DFT results

With HSE06 on r2SCAN+rVV10 geometries, we obtain for polar orthorhombic (Pca21) HfO2 with Gd on 12.5% of the cation sites and compensating vacancies on 3.12% of the O sites ((111) film at -2% biaxial strain, one quasi-random Hf28Gd4O62 cell, uniform polarization reversal with the polar and spacer layers swapping roles) (remark: includes an atom's hop to another site; 4f levels left out) a calculated band gap (at the transition state) of 5.40 eV.
Calculations on a Ga dangling bond (backed by three N) with added OH near the interface of SiO2 on the polar faces of Al0.25Ga0.75N (0.5 Å into the Al0.25Ga0.75N from interface 1, the metal face, (0001), of Al0.25Ga0.75N against SiO2) with HSE06 (remark: one site in one model; the site was built around H, so may be tight; a lower structure may be missing; the passivant also bonds to other atoms; not checked against measurements) yield a binding energy (positive if bound) relative to a free OH radical (charge 0 before and after) of 5.26 eV, a binding energy (positive if bound) relative to a free OH radical (Fermi level at the VBM of Al0.25Ga0.75N) of 2.10 eV, a binding energy (positive if bound) relative to a free OH radical (Fermi level at mid-gap of Al0.25Ga0.75N) of 3.96 eV and a binding energy (positive if bound) relative to a free OH radical (Fermi level at the CBM of Al0.25Ga0.75N) of 5.21 eV.
With DD-r2SCAN, we obtain for Al on the Ga site adjacent to Li on the Zn site (Al_Ga–Li_Zn) in indium gallium zinc oxide (InGaZnO4) (P2/m, #10) (ordered-cation model, N↑ − N↓ equivalent to 2 μB at q = +1 and 1 μB at q = 0) (remark: the pair isn't bound at some charges; from an extrapolated curve; such barriers missed their lab check, and real ones can be far lower) a classical capture barrier from the configuration-coordinate curves (electron capture at charge +1) of 0.61 eV, a Marcus capture barrier (electron capture at charge +1) of 0.84 eV, a classical capture barrier from the configuration-coordinate curves (hole capture at charge 0) of 0.01 eV and a Marcus capture barrier (hole capture at charge 0) of 0.02 eV.
With r2SCAN, we obtain for S off-centre on a vacant Ir site in iridium (Ir) (Fm-3m, #225) (periodic simulation cell of 108 sites) a Bader charge of S of -0.17 e, a shortest S-Ir distance of 2.36 Å, a displacement of S off the lattice site of 0.60 Å, a coordination number of S of 4, a relaxation volume of 2.2 Å³ and a lowest principal value of the elastic dipole tensor of 4.5 eV.
With HISS, we obtain for Fe on the Si site (Fe_Si) in 4H-carborundum (hexagonal Si site, spin moment 4 μB in charge state 0 and 5 μB in charge state -1) (remark: this method missed its lab check) a transition level above valence band (0/-1) of 1.00 eV and a transition level below conduction band (0/-1) of 2.68 eV.
Calculations on an H atom (of a hydroxyl; nearest O at 1.005 and 1.64 Å; its O has In at 2.20 Å (which has 5 O), Zn at 2.26 Å (5 O), In at 2.40 Å (6 O)) at interstitial H (charge +1; as a hydroxyl; nearest metals In at 2.5 Å, In at 2.6 Å, Ga at 2.6 Å, Zn at 2.7 Å and In at 2.7 Å) in amorphous indium gallium zinc oxide with an atomic ratio of In:Ga:Zn = 2:1:3 with LAK on r2SCAN geometries (remark: such values missed their lab check, which had only other elements; a learned potential made the glass) yield a quadrupole coupling C_Q of ²H of 0.175 MHz and a field-gradient asymmetry η of 0.07.
With r2SCAN + T-matrix and Boltzmann transport, we obtain for Mg at an interstitial site (Mg_i) in B4 zinc monoxide (defects of charge +2 at 1×10²⁰ cm⁻³, 300 K, single-mode relaxation time approximation, no scattering by free electrons or holes) (remark: this method missed its lab check on dopants that give free carriers; the defect's scattering is probably a little low; rough, as an atom is too loosely held to be harmonic) a phonon frequency (below which 50% of the heat is carried) of 1.9 THz and a phonon mean free path (below which 50% of the heat is carried) of 110 nm.
Calculations on the reaction SiH4* + Br* → SiH3* + HBr* on Si-terminated NbSi2(10-12) precovered with 6.5 Br per nm² (1.53 nm² cell) with harmonic transition-state theory on RPBE//rev-vdW-DF2 (remark: the surface itself rearranges; the barrier may be too high, as the path starts above the reactants' lowest state; the layer rearranges into a higher form than its reference, and a lower one may exist) yield a log10 of the forward rate constant in s⁻¹ (200 °C, per site at unit coverages) of -15.4, a log10 of the forward rate constant in s⁻¹ (300 °C, per site at unit coverages) of -10.7, a log10 of the forward rate constant in s⁻¹ (400 °C, per site at unit coverages) of -7.4 and a log10 of the backward rate constant in s⁻¹ (300 °C, per site at unit coverages) of -5.6.
With RPBE//rev-vdW-DF2, we obtain for the reaction Al(CH3CH(CH2)CH3)Cl* → Al(CH3CH(CH2)CH3)* + Cl* on Al/Cu-terminated θ-CuAl2(101) (remark: this method puts whole depositions too far uphill) a reaction energy (each species adsorbed separately) of -0.11 eV.
Calculations on the band of the in-plane vibration of H bonded to three Ru (the 3rd highest in wavenumber of 3 such; 2 modes per cell) at the reacting site after the step SiH2Cl* → SiH2* + Cl* (earlier: SiH2Cl2 dissociates at its bond to Cl) on clean Ru(0001) (1.0 nm² supercell) with r2SCAN+rVV10 (remark: such values missed their lab check in r2SCAN+rVV10; two H had left the Si atom beforehand, which the equation doesn't show; the product may have lower forms) yield a harmonic wavenumber of the band's lowest mode of 766 cm-1 and a harmonic wavenumber of the band's highest mode of 772 cm-1.
With RPBE//rev-vdW-DF2, we obtain for the reaction Zr(CH3O)(MeCp)2* → Zr(MeCp)2* + CH3O* on Si-terminated ZrSi2(021) (axes c < a < b) (remark: this method puts whole depositions too far uphill) a reaction energy (each species adsorbed separately) of -0.56 eV.
Calculations on the gas-phase reaction InH2(SiH3) → InH + SiH4 with ωB97M-V//PBE0-D3(BJ) (remark: not checked against measurements) yield a Gibbs energy of reaction at 298 K and 1 bar of -2 kJ/mol, a Gibbs energy of reaction at 500 K and 1 bar of -21 kJ/mol and a Gibbs energy of reaction at 700 K and 1 bar of -40 kJ/mol.